First-principles data

amorphous InGaZnO4 (a-InGaZnO4), Zn atom (bonded to 4 O; 3.40 Å from the defect) at an O vacancy holding one H (charge -1; as H on metal; the missing O was bonded to 2 In, 1 Ga and 1 Zn; nearest metals In at 2.1 Å, Ga at 2.1 Å, Zn at 2.2 Å, In at 2.3 Å and Zn at 3.3 Å)
functional: DFT-r2SCAN
remark: such values missed their lab check; a learned potential made the glass; it may ionize in a larger cell; metals trap two of the electrons, and in HSE06 such forms are almost never as stable as charge +1
nuclear quadrupole coupling constant C_Q of ⁶⁷Zn: -17.6 MHz
EFG asymmetry parameter η: 0.77